DFT results

With r2SCAN+rVV10//rev-vdW-DF2, we obtain for the surface reaction SiClI_ads → SiI_ads + Cl_ads on C54-type TiSi2(131) terminated by both Si and Ti atoms (axis convention a < b < c) (remark: the same calculation in rev-vdW-DF2 missed its lab check; no saddle was found on the path) an energy of the proposed path's top above the adsorbed reactant of 0.00 eV.
Calculations on hexagonal GaN (P63mc) with F substituting for 2.78% of the N atoms (1.2×10²¹ cm⁻³) (dopants neutral and periodically arranged, cell fixed at undoped r2SCAN, Wyckoff site symmetry m, no SOC) with HSE06 on r2SCAN geometries (remark: not checked against measurements; another form is close in energy, and other methods may prefer it) yield a shift of the valence band edge on doping (aligned at the host's cores) of -0.076 eV, a spectral weight kept by the valence band edge of 91 % and a share of the valence band edge on F of 0.3 %.
Calculations on B on Al's site next to C on N's site in wurtzite AlN (P63mc) (charge +2, spin 1/2, about Cs symmetry, nucleus: N with 1 B at 1.51 Å and 3 Al at 1.92 to 2.00 Å, 2.57 Å from the atom with the most spin, mean of 2 alike) with r2SCAN on HSE06 geometries (remark: in a test radical the isotropic part was over 25% off the all-electron value) yield an isotropic ¹⁴N hyperfine coupling a of 6.12 MHz and an axial ¹⁴N hyperfine coupling b (A∥ = a + 2b) of 1.56 MHz.
With LAK on r2SCAN geometries, we obtain for an In atom (bonded to 6 O; to 7 O without the defect; 2.39 Å from the defect) at interstitial H (charge +1; as a hydroxyl; nearest metals Zn at 2.3 Å, In at 2.4 Å, Ga at 2.6 Å, In at 2.6 Å and Ga at 2.8 Å) in amorphous In-Ga-Zn oxide (In:Ga:Zn = 1:2:1) (remark: such values missed their lab check, which had only other elements; a learned potential made the glass) a quadrupole coupling C_Q of ¹¹⁵In of -114 MHz.
With HSE06, we obtain for the As_Si-Ga_Si complex in α-quartz silica (P3221, no. 154) (charge +1, spin 1/2, about C1 symmetry, nucleus: O with 2 Si at 1.59 to 1.64 Å, 2.54 Å from the atom with the most spin) (remark: HSE06, which gave the structure, may spread the hole too far) a principal ¹⁷O hyperfine value (smallest in size) of 7.88 MHz, a principal ¹⁷O hyperfine value (middle in size) of 8.11 MHz, a principal ¹⁷O hyperfine value (largest in size) of -24.2 MHz and a core-polarization part of the isotropic ¹⁷O hyperfine coupling of 8.74 MHz.
With r2SCAN, we obtain for a Ga atom (bonded to 4 O; 3.82 Å from the defect) at an O vacancy (charge +2; the missing O was bonded to 2 Ga and 1 Zn; nearest metals Zn at 2.2 Å, Ga at 2.7 Å, Ga at 3.3 Å, Ga at 3.5 Å and Zn at 3.5 Å) in Ga-Zn-O in the amorphous phase (Ga:Zn at. ratio 2:1) (remark: such values missed their lab check; a learned potential made the glass) a quadrupole coupling C_Q of ⁷¹Ga of -10.7 MHz and a field-gradient asymmetry η of 0.86.
Calculations on C on O's site in hexagonal La2O3 (P-3m1) (net spin 1 μB at charge +3 and 2 μB at charge +2, in a metastable form at charge +3) with HSE06 (remark: one charge is never the lowest (negative U); such values missed their lab check) yield a relaxation energy (charge +3, from the geometry of charge +2) of 1.19 eV, a Huang Rhys factor (charge +3, from the geometry of charge +2) of 37, an effective phonon energy (charge +3, along the +3/+2 configuration coordinate) of 28 meV, a relaxation energy (charge +2, from the geometry of charge +3) of 1.17 eV, a Huang Rhys factor (charge +2, from the geometry of charge +3) of 39 and an effective phonon energy (charge +2, along the +3/+2 configuration coordinate) of 26 meV.
With r2SCAN+rVV10 with HSE06 band edges, we obtain for the point defect Mo_Mg in Mg3CdTe4 (P-43m, no. 215) (ordered alloy, at the chemical-potential limit that minimizes the defect formation energy, μ_Mo = -0.03 eV and μ_Mg = -1.56 eV referenced to the elements) (remark: an unsure finite-size correction; not checked against measurements) a formation energy with Fermi level at valence band top (charge +3) of 1.12 eV.
With r2SCAN, we obtain for B diffusing interstitially in Ti2N (dititanium nitride) (P42/mnm, no. 136) (top of the minimum-energy path for diffusion along [001], 4 Ti and 4 N in the coordination shell of B) (remark: rough, from a coarse k-mesh) a relaxation volume of 5.3 Å³.
With ωB97M-V/SMD//B3LYP-D4, we obtain for the first transition state in the aqueous cleavage of the Si-Si bond of SiF3-Si(GeH3)3 (a cluster model of SiGe) by OH⁻ (3 further explicit waters, etchant at 1 mol/L, associative path; at this point: Si-O forms and 2 H transfers) a Si-Si Wiberg bond order (bond to the leaving group) of 0.92, an intrinsic atomic orbital charge on the central Si of 1.68 e, an intrinsic atomic orbital charge on the leaving Si of -0.13 e and a Si-O Wiberg bond order (forming bond) of 0.17.
With B3LYP-D4/C-PCM, we obtain for the third transition state in the aqueous cleavage of the Ge-O bond of Ge(OH)F2-OSiH3 (a cluster model of SiGe's oxide) by water (3 further explicit waters, in pure water, associative path; at this point: 2 H transfers) a Ge-O distance (bond to the leaving group) of 1.868 Å and a magnitude of the imaginary frequency of 421 cm-1.
Calculations on a C atom (in C4H10AlO; bonded to 3 H and C, and to Cu of the surface) of reacted AlMe2(OiPr) (split into C4H10AlO (on Cu and O) and CH3 (on O)) on clean Cu2O(111) slab (surface coverage 0.81 nm⁻²) with r2SCAN+rVV10 (remark: another termination may be more stable; the surface is metastable, as it has a lower form; includes a rearrangement of the slab; other products may be lower) yield a shortest bond length C-H of 1.09 Å, a longest bond length C-H of 1.12 Å, a bond length C-C of 1.54 Å, a bond length C-Cu (to the surface) of 2.20 Å and a height above the adsorbate-free surface's top heavy atom of 1.6 Å.
With r2SCAN, we obtain for H at an interstitial site in amorphous In-Ga-Zn oxide (In:Ga:Zn = 2:1:2 at. ratio) (q = +1, hydroxyl site: O coordinated by In (2.10 Å), In (2.20 Å), next O 1.64 Å away from H) (remark: a learned potential made the glass; this method's wavenumbers just missed their lab check) a harmonic O-H stretch wavenumber of 2863 cm-1, a O-H bond length of 1.008 Å and a Bader charge of H of 0.63 e.
With ωB97X-D3(BJ), we obtain for gaseous Si(OMe)3(dmae)⁺ (doublet, cation of: (2-dimethylaminoethoxy)trimethoxysilane) a Hirshfeld charge on the Si atom of 0.56 e, a least positive Hirshfeld charge on one methoxo ligand of -0.10 e, a most positive Hirshfeld charge on one methoxo ligand of -0.09 e, a Hirshfeld charge on the 2-dimethylaminoethoxo ligand of 0.71 e, a Hirshfeld spin population on the Si atom of 0.00 and a Hirshfeld spin population on each methoxo ligand of 0.
With r2SCAN on HSE06 geometries, we obtain for the point defect Be_Si in 4H-silicon carbide (4H polytype, charge -1, spin 1/2, on the hexagonal site of Si, about Cs symmetry, nucleus: C with 4 Si at 1.88 to 1.90 Å, 2.95 Å from the atom with the most spin) (remark: in a test radical the isotropic part was over 25% off the all-electron value) an isotropic ¹³C hyperfine coupling a of 13.5 MHz and an axial ¹³C hyperfine coupling b (A∥ = a + 2b) of 4.53 MHz.
Calculations on perovskite SrHfO3 with 2 Sn for Hf in 8 formula units (one quasi-random cell, stress-free, space group P21/m, pseudocubic axes a ≤ b ≤ c) with PBEsol (remark: the same calculation in r2SCAN+rVV10 missed its lab check) yield a soft-mode frequency along a of 131 cm-1, a soft-mode frequency along b of 134 cm-1, a soft-mode frequency along c of 134 cm-1, a soft-mode share of the ionic permittivity along a of 0.22, a soft-mode share of the ionic permittivity along b of 0.14 and a soft-mode share of the ionic permittivity along c of 0.11.
Calculations on Ir solute atom in the [001]-tilt Σ5 (310) symmetric grain boundary of bcc Mo (0.78 nm² per solute atom) with r2SCAN (remark: only its sign was checked against measurements) yield a Rice-Wang change in the work of separation per solute atom (negative if embrittling) (solute left where the cleavage finds it) of -0.28 eV and a change in the work of separation per area (solute left where the cleavage finds it) of -0.06 J/m².
With HSE06, we obtain for Al on C's site next to S on C's site in C (Fd-3m) (charge 0, spin 1/2, about Cs symmetry, nucleus: Al with 6 C at 1.74 to 2.33 Å and 1 S at 2.01 Å, part of the defect, 2.01 Å from the atom with the most spin) (remark: the isotropic part lacks core polarization) a principal ²⁷Al hyperfine value (smallest in size) of 2.14 MHz, a principal ²⁷Al hyperfine value (middle in size) of 3.04 MHz and a principal ²⁷Al hyperfine value (largest in size) of 3.60 MHz.
With TASK, we obtain for interstitial H near the interface of nitrided SiO2 on Si0.75Ge0.25(110) strained to Si (on the a-SiO2 side, 0.5 Å from interface 1, bonds: 1 N at charge +1, 1 Si at charge -1) (remark: one site in one model; the H stays a proton, with its electrons on the stack's own atoms; the same calculation in HSE06 missed its lab check) an effective correlation energy U (charge 0) of -0.87 eV.
With RPBE ΔSCF on r2SCAN+rVV10 geometries, we obtain for a C atom (in C8H13Pt; bonded to 3 H and C) of the adsorbed product of the step Pt(MeCp)Me3 → Pt(MeCp)Me2* + Me* on clean Cu(111) surface (surface coverage 1.14 nm⁻²) (remark: not checked against measurements; the product may have lower forms; the hole is probably overscreened in this small cell; a charge-transfer final state, so the main line may lie higher) a core-level C 1s binding-energy shift (relative to C bonded to 3 H and C in gaseous Pt(MeCp)Me3, after adding the adsorbate-free surface's work function) of -0.51 eV.
Calculations on fluorine incorporated in place of oxygen in an amorphous oxide of In, Ga and Zn in the atomic ratio 3:2:1 (at an O position whose bonds measured 1.98 and 2.11 Å to Ga and 2.12 and 2.19 Å to In before the defect was created) with r2SCAN (remark: a learned potential made the glass; not checked against measurements; one site in one model) yield a Fermi level, counted upwards from the conduction band minimum, at which the ion takes two electrons and parts into a neutral O vacancy and a distant ion (charge +1) of 0.77 eV.
With r2SCAN, we obtain for the recoil ejection of F from the surface of reconstructed OH-terminated amorphous Al2O3 surface with 0.9 HF/nm² added (1.11 nm² slab at 0 K, F launched along the outward normal from 0.72 Å below the top atom, 1 bond to substrate Al) (remark: not checked against measurements; a learned potential made the glass) a frozen-atom removal energy (to take neutral F far away with every atom frozen) of 7.16 eV.
With r2SCAN-D4/SMD//B3LYP-D4, we obtain for the aqueous H2O2 + F⁻ oxidation of the Si–C bond of Si(OSiH3)(OH)2–CH3, a cluster model of low-κ OSG (3 more explicit waters, c(etchant) = 1 mol/L, etchant preassembled, oxidation in multiple steps) (remark: this method missed its lab check; the change with temperature is unreliable) a log10 of the Eyring rate per bond in s⁻¹ (80 °C, 1 mol/L of preassociated etchant) of -4.2.
Calculations on the reaction Ni(tmeda)Cl2* → Ni(CH3N(CH2)CH2CH2N(CH3)CH3)Cl2* + H* on Ni/Si-terminated NiSi(111) precovered with 3.9 I per nm² (1.54 nm² cell, tmeda: tetramethylethylenediamine) with optB88-vdW//rev-vdW-DF2 (remark: the same calculation in rev-vdW-DF2 missed its lab check on clean surfaces' barriers; the barrier may be too high, as the path starts above the reactants' lowest state; the barrier may be too low, as DFT didn't follow the whole path) yield an activation barrier from the adsorbed reactant of 1.97 eV.
With LDA, we obtain for Sb/Li co-substituted anatase TiO2 with 3 Sb and 1 Li on the Ti sublattice per 16 f.u. (lowest in energy of the arrangements tried, cell shape and volume relaxed, space group C2, parent anatase cell axes with a ≤ b) (remark: the same calculation in r2SCAN+rVV10 missed its lab check) a soft-mode frequency along a of 268 cm-1, a soft-mode frequency along b of 268 cm-1, a soft-mode frequency along c of 349 cm-1, a soft-mode share of the ionic permittivity along a of 0.08, a soft-mode share of the ionic permittivity along b of 0.08 and a soft-mode share of the ionic permittivity along c of 0.29.
With r2SCAN, we obtain for a Zn atom (bonded to 4 O; 2.99 Å from the defect) at an O vacancy holding two H (charge 0; as two H on metals; the missing O was bonded to 1 In and 3 Zn; nearest metals Zn at 1.8 Å, In at 1.8 Å, Zn at 2.2 Å, Zn at 2.7 Å and In at 3.2 Å) in In-Zn-O in the amorphous phase (In:Zn at. ratio 1:2) (remark: such values missed their lab check; a learned potential made the glass) a quadrupole coupling C_Q of ⁶⁷Zn of -12.8 MHz and a field-gradient asymmetry η of 0.78.
With r2SCAN, we obtain for a Ga atom (bonded to 5 O; 3.30 Å from the defect) at an O vacancy holding one H (charge +1; as H on metal; the missing O was bonded to 3 Ga; nearest metals Ga at 1.7 Å, Ga at 2.3 Å, Ga at 2.5 Å, Ga at 2.9 Å and Ga at 3.3 Å) in amorphous Ga-Zn oxide (Ga:Zn = 5:1) (remark: such values missed their lab check; a learned potential made the glass) a quadrupole coupling C_Q of ⁷¹Ga of 20.3 MHz and a field-gradient asymmetry η of 0.63.
Calculations on the solution-phase equilibrium [ScCl2(H2O)5]⁺ ⇄ [ScCl2(OH)(H2O)3] + H⁺ + H2O (solvent: water) with PBE0-D3(BJ)/SMD//B3LYP-D4 with 12 explicit outer waters (remark: the same calculation in ωB97M-V/SMD missed its lab check; the method's mean absolute error on like measurements is 2.2 log units; a species may have a lower form) yield a pKa at 25 °C of 1.9.
Calculations on a Ga atom (bonded to 4 O; 3.56 Å from the defect) at an O vacancy (charge +2; the missing O was bonded to 4 In; nearest metals In at 2.1 Å, In at 2.2 Å, In at 2.2 Å, In at 2.2 Å and Ga at 3.4 Å) in In-Ga-O in the amorphous phase (In:Ga at. ratio 1:1) with r2SCAN (remark: such values missed their lab check; a learned potential made the glass) yield a quadrupole coupling C_Q of ⁷¹Ga of 29.5 MHz and a field-gradient asymmetry η of 0.18.
Calculations on P-4m2 Si3Ge with 1.9×10²⁰ Te atoms/cm³ occupying 0.521% of the Si positions (ordered alloy, charge-neutral dopants repeated periodically, Si_2Ge_2-coordinated site, cell at the pristine-host r2SCAN lattice, site symmetry mm2 (C2v)) with r2SCAN (remark: not checked against measurements; another form is close in energy, and other methods may prefer it) yield a change from spin-orbit coupling in the Fermi level's depth in the band (undoped host with as many electrons in rigid bands) of -0.001 eV.
With r2SCAN, we obtain for a Zn atom (bonded to 4 O; 3.19 Å from the defect) at interstitial H (charge -1; as H on metal; nearest metals Zn at 1.7 Å, Zn at 1.7 Å, Ga at 2.9 Å, Zn at 3.2 Å and Zn at 3.2 Å) in Ga-Zn-O in the amorphous phase (Ga:Zn at. ratio 1:5) (remark: not checked against measurements; a learned potential made the glass; usually not the lowest form at this charge; without the cell's charged background, about 0.2 eV higher per unit of positive charge; with the core hole its sign may differ) an initial-state Zn 1s binding-energy shift (relative to its element's mean in the defect-free film) of -0.54 eV and an initial-state Zn 1s binding-energy shift (relative to the same atom without the defect) of -0.17 eV.
Calculations on (CH3)3CNH2(ads) → CH3C(CH2)(CH3)NH2(ads) + H(ads) on Me-amd-precovered (2.5 nm⁻²) Rh(111) (1.57 nm² cell, Me-amd: N,N'-dimethylacetamidinate) with r2SCAN+rVV10//rev-vdW-DF2 (remark: the same calculation in rev-vdW-DF2 missed its lab check on clean surfaces' barriers; any barrier to entering the layer is left out; the slab's lower magnetic state isn't used) yield an energy of the transition state relative to the gas-phase reactant of -0.66 eV.